First-principles data

| Compound | Symmetry | Theory | Charge-current spin polarization Pj (majority spin positive) [%] | Smallest unscreened plasma frequency for any polarisation direction [eV] | Largest plasma energy ħω_p along any direction [eV] | Resistivity–mean free path product [10⁻¹⁶ Ω m²] | ρλ along the best axis [10⁻¹⁶ Ω m²] | Highest ρλ among the transport axes [10⁻¹⁶ Ω m²] |
|---|---|---|---|---|---|---|---|---|
| Rh2SbSn | Pmc2_1 | DFT-r2SCAN | 0.00 | 2.64 | 4.68 | 29.4 | 16.7 | 54.9 |
| N5Ti8 | P-4m2 | DFT-r2SCAN | 0.00 | 2.81 | 2.87 | 20.2 | 19.9 | 20.7 |